When Zn3TeS2 (Cc) is calculated with Boltzmann equation in r2SCAN, the share of the lattice thermal conductivity that is tunnelling between modes at 300 K by the Boltzmann equation in r2SCAN is 1.07 %, the ratio of the best direction's lattice thermal conductivity to the worst's at 300 K by the Boltzmann equation in r2SCAN is 1.17, the lattice thermal conductivity in its worst direction at 300 K by the Boltzmann equation in r2SCAN is 12.53 W/(m K), the mean width of the phonons, as a share of their frequency, at 300 K by the Boltzmann equation in r2SCAN is 1.69 % and the mean lattice thermal conductivity at 300 K by the Boltzmann equation in r2SCAN is 13.52 W/(m K).
When Bi2TeS5 (No. 63) is calculated with r2SCAN+D4, the density is 4.78 g/cm³ and the energy above competing phases is 115 meV/atom.